Computed values

Crystal; Case; Functional; Remark; Result
non-polar orthorhombic (Pbcn) Hf0.5Zr0.5O2 with Ti on 9.38% of the cation sites; stress-free, one quasi-random Zr15Hf14Ti3O64 cell; r2SCAN meta-GGA; not checked against measurements; relative energy with respect to the ferroelectric Pca2_1 phase 18.5 meV per formula unit
polar Pca2₁ phase of ZrO2 with 6.25 cat.% La and compensating vacancies on 1.56% of O sites; ε_biax = -3%, (001) film, one Zr30La2O63 SQS, monodomain, axes: 1 long, 3 along P (P = 0 in fluorite); r2SCAN+rVV10; functionals disagree widely; "e33 (clamped-ion) 0.62 C/m²; e33 − e33^(0), with e33^(0) the clamped-ion term -1.15 C/m²"
amorphous InGaZnO4 of low density (5.24 g/cm³); "In atom (bonded to 4 O; to 5 O without the defect; 3.34 Å from the defect) at interstitial H (charge -1; as a hydroxyl; nearest metals Zn at 2.5 Å, In at 2.7 Å, Zn at 2.7 Å, Ga at 3.0 Å and Zn at 3.2 Å)"; r2SCAN meta-GGA; "not checked against measurements; a learned potential made the glass; metals trap two of the electrons, and in HSE06 such forms are almost never as stable as charge +1; includes a lasting rearrangement of the glass; without the cell's charged background, about 0.2 eV higher per unit of positive charge; with the core hole its sign may differ"; "ΔEB(In 1s, initial state) with respect to the pristine-film In average 0.09 eV; In 1s binding energy shift in the initial-state approximation, relative to the same atom without the defect 0.01 eV"
Si-I; substitutional Ta (TaSi), charge state -1, S = 1, approximately Td symmetry; r2SCAN on HSE06 geometries; -; "total net spin on silicon atoms 0.87 electrons; total net spin on tantalum atoms 1.12 electrons"